compound & space group & case & functional & remark & isotropic HFCC for ¹³C [MHz] & axial component b of the carbon-13 hyperfine tensor (A∥ = a + 2b) [MHz] \\
\hline
3C-SiC & #216 & Rh incorporated on the Si sublattice (RhSi), 3C polytype, charge 0, spin 1/2, about C3v symmetry, nucleus: C with 4 Si at 1.88 to 1.89 Å, 4.78 Å from the atom with the most spin, mean of 3 alike & r2SCAN on HSE06 geometries & in a test radical the isotropic part was over 25% off the all-electron value & 23.5 & 0.96 \\
C & #227 & Mo substitutional (MoC), charge -1, spin 1/2, about D2d symmetry, nucleus: C with 4 C at 1.50 to 1.56 Å, 2.57 Å from the atom with the most spin, mean of 4 alike & r2SCAN on HSE06 geometries & in a test radical the isotropic part was over 25% off the all-electron value & 52.8 & 2.34 \\